intermetallic CaYRhGa (Amm2) was studied in r²SCAN, where its EFG tensor eigenvalue Vzz for Rh equals 7.11 ×10²¹ V/m², its ηQ(Rh) equals 0.31, its EFG tensor eigenvalue Vzz for Ga equals 6.48 ×10²¹ V/m², its ηQ(Ga) equals 0.51, its Ga NQCC (absolute value) equals 26.8 MHz and its Ga NQR frequency ν_NQR (highest line) equals 14.0 MHz. Within r²SCAN, PdSnSb (P21/c) is found to have an EFG tensor eigenvalue Vzz for Sb of 10.4 ×10²¹ V/m², a ηQ(Sb) of 0.28, a Sb NQCC (absolute value) of 137 MHz and a Sb NQR frequency ν_NQR (highest line) of 40.3 MHz. intermetallic Sr2Ni16Al (R3m) was studied in r²SCAN, where its EFG tensor eigenvalue Vzz for Al equals 0.25 ×10²¹ V/m², its ηQ(Al) equals 0.00, its Al NQCC (absolute value) equals 0.877 MHz and its Al NQR frequency ν_NQR (highest line) equals 0.263 MHz. LiBaBS3 (P21/c) was studied in r²SCAN, where its EFG tensor eigenvalue Vzz for Li equals -0.044 ×10²¹ V/m², its ηQ(Li) equals 0.36, its Li NQCC (absolute value) equals 0.042 MHz, its Li NQR frequency ν_NQR (highest line) equals 0.022 MHz, its EFG tensor eigenvalue Vzz for Ba equals -2.55 ×10²¹ V/m² and its ηQ(Ba) equals 0.81. strontium calcium ruthenium oxide (Sr2CaRuO6) (P2_1/c) was studied in r²SCAN, where its EFG tensor eigenvalue Vzz for Sr equals -4.04 ×10²¹ V/m², its ηQ(Sr) equals 0.36, its Sr NQCC (absolute value) equals 29.8 MHz, its Sr NQR frequency ν_NQR (highest line) equals 4.91 MHz, its EFG tensor eigenvalue Vzz for Ca equals 0.61 ×10²¹ V/m² and its ηQ(Ca) equals 0.13. FrSeO2F (P2_1/m) was studied in r²SCAN, where its EFG tensor eigenvalue Vzz for Fr equals -4.58 ×10²¹ V/m², its ηQ(Fr) equals 0.75, its EFG tensor eigenvalue Vzz for Se equals -39.1 ×10²¹ V/m², its ηQ(Se) equals 0.84, its EFG tensor eigenvalue Vzz for O equals 12.3 ×10²¹ V/m² and its ηQ(O) equals 0.48. strontium calcium nitride (SrCaN2) (C2/m) was studied in r²SCAN, where its EFG tensor eigenvalue Vzz for Sr equals 4.64 ×10²¹ V/m², its ηQ(Sr) equals 0.35, its Sr NQCC (absolute value) equals 34.2 MHz, its Sr NQR frequency ν_NQR (highest line) equals 5.65 MHz, its EFG tensor eigenvalue Vzz for Ca equals 4.03 ×10²¹ V/m² and its ηQ(Ca) equals 0.76. silver zinc fluoride (Ag3Zn4F12) (Im-3) was studied in r²SCAN, where its EFG tensor eigenvalue Vzz for F equals -7.14 ×10²¹ V/m² and its ηQ(F) equals 0.81.